Crystal, Case, Theory, Remark, ⁶⁷Zn NQCC (C_Q) [MHz]
low-density a-InGaZnO4 (ρ = 4.75 g/cm³), "Zn atom (bonded to 4 O; 3.98 Å from the defect) at interstitial H (charge -1; as a hydroxyl; nearest metals Ga at 2.4 Å, Ga at 2.5 Å, Zn at 2.5 Å, Zn at 3.2 Å and In at 3.4 Å)", LAK on r²SCAN geometries, "such values missed their lab check; a learned potential made the glass; metals trap two of the electrons, and in HSE06 such forms are almost never as stable as charge +1; includes a lasting rearrangement of the glass", 21.7
amorphous In-Ga-Zn-O (In:Ga:Zn = 1:3:6), "Zn atom (bonded to 4 O at 1.86 to 2.46 Å), no defects, quench #4", r²SCAN with semicore states, such values missed their lab check; a learned potential made the glass, -41.2
amorphous Ga-Zn oxide (Ga:Zn = 1:1), "Zn atom (bonded to 4 O; 3.39 Å from the defect) at an O vacancy holding one H (charge -1; as H on metal; the missing O was bonded to 3 Ga; nearest metals Ga at 1.8 Å, Ga at 1.9 Å, Ga at 2.3 Å, Zn at 3.1 Å and Zn at 3.2 Å)", HSE06 on r²SCAN geometries, "such values missed their lab check; a learned potential made the glass; metals trap two of the electrons, and in HSE06 such forms are almost never as stable as charge +1", 10.7
amorphous In-Ga-Zn oxide (In:Ga:Zn = 1:1:4), "Zn atom (bonded to 4 O; 2.04 Å from the defect) at an O vacancy (charge +2; the missing O was bonded to 4 Zn; nearest metals Zn at 2.0 Å, Zn at 2.1 Å, Zn at 2.2 Å, Zn at 2.8 Å and Zn at 3.3 Å)", HSE06 on r²SCAN geometries, such values missed their lab check; a learned potential made the glass, -14.7